First-principles data

r2SCAN on HSE06 geometries run on BN in F-43m, Fe on B's site, charge 0, spin 5/2, about Td symmetry, nucleus: B with 4 N at 1.55 to 1.57 Å, 4.44 Å from the atom with the most spin, mean of 12 alike finished: quadrupole coupling eQVzz/h of ¹¹B = -0.10 MHz, net spin on the atom (in its Voronoi cell) = 0.000 electrons